DFT results

Ra4Hg4As (space group P-3m1); r²SCAN+D4; calculated band-gap energy: 0.0 eV